We ran PET-OMat-S (machine-learned potential) on neutral interstitial lanthanum in La2Mg2Sb2N (I4/mmm) (35-atom supercell, referenced to the pure elements) and found that its defect formation energy is 3.1 eV. We ran vdW-DF-C09 on a neutral S vacancy (site 5 of 6) in CdZn5S6 (Cm) (24-atom cell, from the pure elements) (remark: doubtful: it includes the strain energy of another functional's geometry) and found that its defect formation energy is 3.4 eV. When a neutral nitrogen interstitial in Cu2Sr5O8 (I4/mmm) (45-atom supercell, referenced to the pure elements) is calculated with PET-OMat-S (machine-learned potential), the defect formation energy is 2.5 eV. We ran PBEsol on a neutral C vacancy (next to 3 Ta and 3 Ti) in Ta2Ti3C5 (R-3m) (40-atom cell, from the pure elements) and found that its defect formation energy is 0.8 eV. When a neutral missing indium atom in AlGaIn2P4 (Amm2) (32-atom supercell, referenced to the pure elements) is calculated with r²SCAN, the defect formation energy is 4.7 eV. When a neutral missing nitrogen atom (next to 5 Ta) in MoTa5N6 (P31m) (36-atom supercell, referenced to the pure elements) is calculated with r²SCAN+SOC (remark: doubtful: it includes the strain energy of another functional's geometry), the defect formation energy is 3.3 eV. We ran SCAN on a neutral missing arsenic atom (next to 4 As, 4 Nb and 1 Ti) in NbTiSi2As2 (P4mm) (24-atom supercell, referenced to the pure elements) (remark: doubtful: it includes the strain energy of another functional's geometry) and found that its defect formation energy is 3.0 eV. When a neutral oxygen interstitial in PtIr7 (Fm-3m) (Pt-rich limit, 32-atom supercell) is calculated with PBEsol, the defect formation energy is 2.8 eV. We ran MACE-MPA-0 (machine-learned potential) on a neutral Ga vacancy in GaN (P42/mnm) (32-atom cell, Ga-rich) and found that its defect formation energy is 5.3 eV. When neutral indium on the copper site in InCu4Sb (F-43m) (24-atom supercell, referenced to the pure elements) is calculated with r²SCAN+rVV10+SOC (remark: doubtful), the defect formation energy is 0.3 eV. We ran vdW-DF3-opt2 on a neutral W vacancy (next to 3 Nb and 5 W) in NbW2 (P-3m1) (36-atom cell, Nb-rich) (remark: doubtful: it includes the strain energy of another functional's geometry) and found that its defect formation energy is 4.0 eV. When a neutral missing scandium atom in IrTiSc (P31m) (27-atom supercell, referenced to the pure elements) is calculated with LDA, the defect formation energy is 3.5 eV.